crystal & case & method & remark & result \\
\hline
tetragonal Cu$_{2}$CdSiTe$_{4}$(110) covered by rhombohedral Sb(0001) & - & r²SCAN+rVV10 with HSE06 band edges & this method failed a lab check: a barrier's change between two metals on one substrate & electron barrier 0.25 eV; hole barrier 0.89 eV \\
orthorhombic Nb$_{2}$B$_{3}$(010) covered by orthorhombic BaAg$_{2}$(011) & - & r²SCAN+rVV10 & - & work of separation 1.85 J/m²; shortest distance across 2.56 Å; contact potential -1.84 eV \\
tetragonal LaOF(001) on monoclinic Ba$_{2}$ZnO$_{3}$(001) & - & r²SCAN+rVV10 with HSE06 band edges & - & valence offset (film less substrate) -0.55 eV; conduction offset (film less substrate) 1.37 eV \\
2D heterostructure MoTe$_{2}$/GaS & - & r²SCAN+rVV10 with HSE06 band edges & this method failed a lab check: barrier for holes & hole barrier from the lower sheet into the upper -1.751 eV \\
I in the Mo matrix (T = 600 K) & - & r²SCAN & - & free energy of segregation to grain boundaries -1.698 eV; segregation energy at the deepest site -2.300 eV; volume added per dissolved atom 4.682 Å³ \\
tetragonal Mo$_{2}$B(101) covered by rhombohedral Sb(0001) & - & r²SCAN+rVV10 & - & work of separation 2.34 J/m²; shortest distance across 2.37 Å; contact potential 0.03 eV \\
tetragonal Si$_{3}$Ge(210) [diamond structure (310)] on tetragonal CdGeAs$_{2}$(110) & - & r²SCAN+rVV10 with HSE06 band edges & - & valence offset (film less substrate) 0.26 eV; conduction offset (film less substrate) 0.63 eV \\
orthorhombic NdRhO$_{3}$(001) covered by cubic ZnSe(110) & - & r²SCAN+rVV10 & - & work of separation 1.68 J/m²; shortest distance across 1.97 Å; interface dipole 0.34 eV \\
tetragonal CdSiAs$_{2}$(101) covered by bcc Cr(110) & - & r²SCAN+rVV10 & this method failed a lab check: work of separation & work of separation 1.97 J/m² \\
MgSe/Hg0.25Mg0.75S0.5625Se0.4375 on InP(001) & - & HSE06 with spin–orbit coupling & - & electron barrier from the first layer into the second -0.810 eV; hole barrier from the first layer into the second -0.255 eV; calculated first layer's gap 3.524 eV; calculated second layer's gap 2.459 eV \\
2D heterostructure PtTeS/CdPSe$_{3}$ & - & r²SCAN+rVV10 & - & binding energy 14.20 meV/Å²; spacing 3.341 Å; interface dipole 0.257 eV \\
Pmc21 ScAlN2(110) on Fm-3m Pt(110) & - & r²SCAN+rVV10 & an idealized interface; this method failed its lab check & inverse interface capacitance with frozen ions -1.4 m²/F; added equivalent oxide thickness with frozen ions -0.5 Å \\
F as an interstitial at the interface of C49-TiSi2(021) on Si(110) & 1.19×10¹⁴ per cm² & HSE06 & another sort of site lies lower; an idealized interface; the same calculation in r2SCAN failed its lab check & shift of the electron barrier (doped less clean) -0.13 eV \\
cubic NdB$_{6}$(111) covered by β′-TaRu(111) & - & r²SCAN+rVV10 & - & work of separation 3.27 J/m²; shortest distance across 2.12 Å; contact potential 0.56 eV \\
rhombohedral ScAlCO(10$\bar{1}$1) covered by delafossite PtCoO$_{2}$(01$\bar{1}$2) & - & r²SCAN+rVV10 with HSE06 band edges & this method failed a lab check: a barrier's change between two metals on one substrate & electron barrier 1.13 eV; hole barrier 0.04 eV \\
2D heterostructure Mo$_{x}$W$_{1-x}$S$_{2}$ (x = 0.5)/ZrSe$_{2}$ & - & HSE06 with r²SCAN's spin-orbit shift & - & calculated lower sheet's gap 1.075 eV; calculated upper sheet's gap 2.051 eV \\